DFT results

| Formula | Space group | System | Method | Remark | Result |
|---|---|---|---|---|---|
| O vacancy near the interface of m-ZrO2(001) on a-SiO2 | - | 0.6 Å into the amorphous SiO2 from interface 1, at a site bonded to 1 Si + 1 Zr | HSE06 | one site in one model | total spin moment in charge state -1 1 Bohr magnetons; d_min(Si-Zr) across the vacancy, q = -1 2.73 angstrom; largest atomic Hirshfeld spin population, on Zr, charge state -1 0.71 Bohr magnetons |
| amorphous Ga2O3 | - | Ga atom (bonded to 5 O at 1.88 to 2.05 Å) (the higher in coupling of 2 such), defect-free, quenched sample 3 | HSE06 on r²SCAN geometries | such values missed their lab check; a learned potential made the glass | ⁷¹Ga C_Q 8.9 MHz |
| the reactant complex of the gas-phase silylation ScCl3 + SiHCl3 → Sc(SiCl3)Cl2 + HCl | - | singlet | ωB97X-D3(BJ) | - | scandium–chlorine distance for the bond that the reaction cleaves 2.30 angstrom; MBO of the Sc–Cl bond that breaks in the reaction 0.99; hydrogen–silicon distance for the bond that the reaction cleaves 1.46 angstrom; MBO of the H–Si bond that breaks in the reaction 0.95; Sc–Si distance (bond formed in the reaction) 3.67 angstrom; Mayer bond order (MBO) of the Sc–Si bond created during the reaction 0.00 |
| amorphous InGaZnO4 | - | O atom (bonded to 2 In and 1 Ga; to 3 In and 1 Ga without the defect; 3.25 Å from the defect) at interstitial H (charge +1; as a hydroxyl; nearest metals In at 2.6 Å, In at 2.7 Å, Ga at 3.0 Å, Ga at 3.0 Å and Zn at 3.4 Å) | LAK on r²SCAN geometries | such values missed their lab check; a learned potential made the glass | C_Q (e²qQ/h) of ¹⁷O 4.33 MHz |
| amorphous Al2O3 with 7.2 OH/nm² | - | reaction Mo(C6H6)2 → Mo(C6H6)* + C6H6 at a full inhibitor layer of acetic acid (bound by AcOH + OH* → C2H3O2* + H2O; 5.4 per nm²), less one molecule per cell,, 1.11 nm² cell | r²SCAN+rVV10 | an unconfirmed saddle; one patch of a glass that a learned potential made; the reference layer relaxed to a lower form; the slab has a lower form | Mo–O distance between the reacting atoms in the transition state 3.38 angstrom; TS Mo–C distance (reacting, shortest of 6) 2.22 angstrom; rTS(Mo–C), longest of 6 reacting contacts 3.45 angstrom |
| a shorted capacitor of wurtzite Al0.67Sc0.33N (0001) between Pt(111) electrodes | - | 8 cation planes thick, ordered alloy with zigzag chains of the rarer cation, fcc Pt strained to fit the film, abrupt single-domain model, with 1/3 N added for each outermost cation at its top interface | LDA on r²SCAN+rVV10 geometries | not checked against measurements; such voltages were far off in lab checks, mostly with the wrong sign | built-in voltage Vbi (top minus bottom electron barrier, D = 0) 0.22 V |
| removal of NH2 from gaseous Si(NH2)4 to leave Si(NH2)3 | - | - | B2GP-PLYP-D3(BJ)//ωB97X-D3(BJ) | not checked against measurements | bond cleavage energy at 0 K 4.80 eV |
| one Fe atom on free-standing monolayer 1H-TaS2 with one S vacancy in the upper face | - | at the transition state for passing through | rev-vdW-DF2 | - | deformation energy of the sheet 1.80 eV |
| a vacancy of S in free-standing monolayer SnS (puckered) | - | - | r²SCAN+rVV10 | not checked against measurements | neutral-defect formation energy with μ_S from α-S 2.28 eV; ΔEf, neutral charge state, Sn-rich conditions 1.51 eV; ΔEf, neutral charge state, S-rich conditions 2.28 eV |
| zirconium oxide | Pca21 | interstitial cobalt atom | DD-RSH-CAM | - | dNN(Co–O) at q = +4 1.82 angstrom; dNN(Co–O) at q = +3 1.89 angstrom; dNN(Co–O) at q = +2 1.92 angstrom; dNN(Co–O) at q = +1 1.99 angstrom; dNN(Co–O) at q = 0 1.96 angstrom; dNN(Co–O) at q = -1 1.94 angstrom |
| RP-phase Sr4Ti3O10 with 4 Ca_Sr per 2 f.u. | - | lowest arrangement found, stress-free, space group Aea2, the ideal Ruddlesden-Popper cell's axes a ≤ b | PBEsol on r²SCAN+rVV10 geometries | not checked against measurements; the Ruddlesden-Popper cell can't hold tilts that may lower it | average Born effective charge of Ca along the a axis 2.31 e; average Ca Born charge Z* parallel to b 2.31 e; mean Z*cc(Ca) 3.02 e; average Born effective charge of Sr along the a axis 2.56 e; average Sr Born charge Z* parallel to b 2.56 e; mean Z*cc(Sr) 2.24 e |
| amorphous mixed oxide of indium, gallium and zinc in the atomic proportions 1:1:2 | - | O atom (neighbours Ga at 1.81 Å (which has 4 O), In at 2.13 Å (5 O), In at 2.19 Å (5 O); 2.43 Å from the defect) at interstitial H (charge -1; as H on metal; nearest metals In at 1.8 Å, In at 2.0 Å, In at 2.9 Å, Zn at 3.0 Å and Zn at 3.0 Å) | HSE06 ΔSCF on r²SCAN geometries | not checked against measurements; a learned potential made the glass; usually not the lowest form at this charge; includes a lasting rearrangement of the glass; without the cell's charged background, about 0.2 eV higher per unit of positive charge | ΔEB(O 1s) with respect to the pristine-film O average -0.54 eV |